With r2SCAN+rVV10, we obtain for the fluorinated MgO(111) surface (13.1 bridging F/nm²) after substitution of 1.1 O/nm² with 2 F per O (0.92 nm² cell) (remark: a rebuilt layer, which a real surface needn't reach; from a provisional projection) a mean ICOHP of the intact back bonds to F before the modification (lifted surface Mg bonded to 1 F of the added atoms) of -1.32 eV and a mean ICOHP of the intact back bonds to F after the modification (lifted surface Mg bonded to 1 F of the added atoms) of -1.22 eV.
Calculations on a rearranged form of fluorinated rutile TiO2(110), with terminal F and bridging F, after replacing 5.2 O per nm² by 2 F each (1.15 nm² cell) with r2SCAN+rVV10 (remark: a rebuilt layer, which a real surface needn't reach; from a provisional projection; sensitive to the slab's thickness) yield a mean ICOHP of the intact back bonds to F before the modification (lifted surface Ti bonded to 3 F of the added atoms) of -3.65 eV and a mean ICOHP of the intact back bonds to F after the modification (lifted surface Ti bonded to 3 F of the added atoms) of -2.62 eV.